Calculated properties

| crystal | space group | case | theory | remark | result |
|---|---|---|---|---|---|
| Mg2Cd4S3Se3 | P3m1 | neutral Se vacancy (next to 3 Cd and 1 Mg), 48-atom cell | DFT (r2SCAN) | - | mean outward NN displacement Δr around the defect -0.283 Å; greatest distance moved by any host atom 0.503 Å |
| Ca3Hg2As2P2 | Cm | - | DFT (PBEsol) | - | E_f -0.7 eV per atom |
| Hf3Zr3ZnBi2 | P31m | P substituting for Bi, 1 in 12 | DFT (PBEsol) | - | substitutional energy -1.6 eV |
| LaRh2B2N | I4/mmm | (100) facet, t_film = 9.7 Å | r²SCAN+rVV10 | - | surface energy γ 2.3 J m⁻² |
| Ga2GeS | I-42d | (110) facet, t_film = 4.0 Å | GLLB-SC | - | calculated Eg^dir 2.677 eV |
| CdZnSeTe | Cc | (010) facet, t_film = 8.6 Å | optB88-vdW | doubtful: it includes the strain energy of another functional's geometry | surface energy γ 0.4 J m⁻² |
| ThCrS3 | Pnma | (001) facet, t_film = 11.7 Å | hybrid DFT (HSE06) | not the ground state; doubtful | electron affinity 3.7 eV |
| Pd2Te | I4/mmm | (001) surface, 4.1 Å film | hybrid DFT (HSE06) | - | vacuum work function 4.4 eV |
| VNbO4 | Cmm2 | (100) facet, t_film = 6.6 Å | hybrid DFT (HSE06) | - | magnetic moment per atom 0.3 μB/atom |
| ScAlN2 | P4/nmm | (101) surface, 11.5 Å film | DFT-LDA | doubtful: it includes the strain energy of another functional's geometry | surface energy γ 3.2 J m⁻² |
| BaLaCuS3 | Cmcm | - | PET-OMat-S+D3(BJ) (machine-learned potential) | - | mean atomic volume 24 A^3/atom |
| Ti3MoRh2 | P-3m1 | (10-10) surface, 3.8 Å film | PET-OMat-S (machine-learned potential) | - | surface energy γ 2.3 J m⁻² |
| BaSbAs | P3m1 | (11-20) facet, t_film = 12.0 Å | DFT (PBEsol) | - | surface energy γ 0.4 J m⁻² |
| MoO3-II | - | Bi-on-Mo substitution (Bi_{Mo}), sublattice concentration 1/8 | DFT-LDA | doubtful: it includes the strain energy of another functional's geometry | substitutional energy 8.0 eV |
| ZnCd7S2Se4Te2 | Imm2 | - | r²SCAN+rVV10 | doubtful: it includes the strain energy of another functional's geometry | energy relative to the composition-weighted average of Cd4SSe2Te and Zn4SSe2Te in their Amm2 forms 22.41 meV/atom |
| Ca3RhIn3Ge2 | - | (10-10) film, about 13 Å thick (on the ordered crystal's own axes) | hybrid DFT (HSE06) | - | calculated E_gap 0.0 eV |